Crystal, Space group, Case, Functional, Remark, Result
Al3V2, C2/m, "v_Al (q = 0) center (12-fold site), periodic cell with 30 atoms", r2SCAN, -, density of states within about 0.4 eV of the Fermi level 0.556 states/eV per atom
NbW3S4Se4, P-6m2, -, LDA, -, density of states within about 0.4 eV of the Fermi level 0.239 states/eV per atom
Nb2FeB2, P4/mbm, "Ni substituting for Fe, 1 in 6", PBEsol, -, density of states within about 0.4 eV of the Fermi level 0.547 states/eV per atom; spin polarisation near the Fermi level 30.85 %; net spin moment of the cell 8.641 μB; largest spin moment on one atom 1.647 μB
Rb2TcCl6, Fm-3m, "neutral Rb vacancy, 36-atom cell", r2SCAN, -, density of states within about 0.4 eV of the Fermi level 0.885 states/eV per atom
Ga2PdRu, Fm-3m, "Au_Ru center, 1-in-8 replacement", PBEsol, -, density of states within about 0.4 eV of the Fermi level 0.489 states/eV per atom
Hf2MgC, R3m, -, r2SCAN+SOC, -, density of states within about 0.4 eV of the Fermi level 0.568 states/eV per atom
V3SiC, Pnma, "neutral Si vacancy, 40-atom cell", MS-B86bl, -, density of states within about 0.4 eV of the Fermi level 0.635 states/eV per atom
CoMn2Ge, F-43m, "Au_Co center, 1-in-8 replacement", PBEsol, -, density of states within about 0.4 eV of the Fermi level 0.804 states/eV per atom; spin polarisation near the Fermi level 63.42 %; net spin moment of the cell 26 μB; largest spin moment on one atom 2.707 μB
UV2O6, P-31m, -, r2SCAN, doubtful, density of states within about 0.4 eV of the Fermi level 0.600 states/eV per atom; spin polarisation near the Fermi level 98.27 %
Ti2Sn, P63/mmc, "Hf substituting for Ti (14-fold site), 1 in 24", vdW-DF2, -, density of states within about 0.4 eV of the Fermi level 0.947 states/eV per atom
In2Y6NO, Fm-3m, "V_In (q = 0) center, periodic cell with 40 atoms", HSE06, -, density of states within about 0.4 eV of the Fermi level 0.491 states/eV per atom
SnGe4C, Cm, "In substituting for Ge (next to 1 C), 12.5% In", PBEsol, -, density of states within about 0.4 eV of the Fermi level 0.227 states/eV per atom
NiAu4Cu3Sn4, Pmmm, -, HISS, -, density of states within about 0.4 eV of the Fermi level 0.265 states/eV per atom
Mo3TaGe4Si4, Pm, "C_i (q = 0) center, periodic cell with 24 atoms", HISS, -, density of states within about 0.4 eV of the Fermi level 0.095 states/eV per atom
nine-layer rhombohedral RuBaO3, -, -, rev-vdW-DF2, -, density of states within about 0.4 eV of the Fermi level 0.600 states/eV per atom
Ge3Sb2SeTe5, Cm, "Cu_i (q = 0) center, periodic cell with 33 atoms", rVV10, -, density of states within about 0.4 eV of the Fermi level 0.383 states/eV per atom
CaMo6S8, R-3, "Se substituting for S (next to 1 Ca and 3 Mo), 1 in 16", LDA, -, density of states within about 0.4 eV of the Fermi level 0.531 states/eV per atom
Au3Ag, P63/mmc, -, SCAN, doubtful, density of states within about 0.4 eV of the Fermi level 0.226 states/eV per atom
Mg4Rh2AuCu, R-3m, "In substituting for Mg (14-fold site), 1 in 16", HSE12s, -, density of states within about 0.4 eV of the Fermi level 0.320 states/eV per atom
TiNb3C3, R3m, -, PBEsol, -, density of states within about 0.4 eV of the Fermi level 0.471 states/eV per atom
Ni6Ca2GeC, R-3m, "Ag_Ni center, 1-in-24 replacement", r2SCAN, -, density of states within about 0.4 eV of the Fermi level 0.500 states/eV per atom
ordered Ga1.5Al1.5N2P, P3m1, "As_N center (site 3 of 4), 1-in-12 replacement", LDA, -, density of states within about 0.4 eV of the Fermi level 0.045 states/eV per atom
Al3Pt2Ir, I4/mmm, "Ir_Pt (q = 0) center (next to 8 Al and 4 Ir), periodic cell with 24 atoms", r2SCAN+D3(BJ)+SOC, -, density of states within about 0.4 eV of the Fermi level 0.216 states/eV per atom
ScTe, P63/mmc, -, TM, -, density of states within about 0.4 eV of the Fermi level 0.658 states/eV per atom